Crystal; Space group; Theory; Volume [Å³ per atom]
tetragonal yttrium scandium germanide (Y2ScGe2); #127; r2SCAN; 22.9
monoclinic GeSc6Te5; #12; PET-MAD-S 1.6 (machine-learned potential); 24.8
orthorhombic CdCuMg3Si2Zn2; #38; PBEsol; 17.0
tetragonal intermetallic Ta4PtNi; #124; EAM (force field); 16.6
tetragonal CMn2Sc2Si2; #139; PBEsol; 13.5
rhombohedral Ag3KSSe3Zr; #160; MS-PBEl; 29.8
pseudobrookite-type O5Sc2Ti; -; HSE06; 12.4
monoclinic intermetallic Nb10CuRh; #12; GAM; 17.5
tetragonal rhodium aluminum germanide (RhAl4Ge); #141; MACE-MPA-0 (machine-learned potential); 17.8
ZrAuAl; F-43m; PBEsol; 20.4
Cd4ZnSeTe4; I-4m2; PBEsol; 31.6
PtNiSi2; P21/m; SevenNet-0 (machine-learned potential); 13.9